DFT results

clean Ru(0001), Ru atom (in C9H9O3Ru; bonded to 7 C) of the adsorbed product of the step Ru(dmbd)(CO)3 → C9H9O3Ru* + H* (Ru(dmbd)(CO)3 dissociates at a C-H bond of one of the diene's methyls; dmbd = 2,3-dimethylbutadiene), coverage 0.99 per nm² / PBEsol ΔSCF on r²SCAN+rVV10 geometries (remark: its lab check passed, but had no case like this; the product may have lower forms; a charge-transfer final state, so the main line may lie higher; less sure for a transition metal in a compound) / Fermi-referenced Ru 3d5/2 XPS binding energy calibrated to a single measured peak 281.04 eV / Ru 3d5/2 CLS relative to the substrate component 1.05 eV